Calculated properties

Formula	Space group	Theory	Remark	E_form [eV atom⁻¹]
Mn3Ga	Pm-3n, No. 223	DFT-PBE	not the ground state	0.0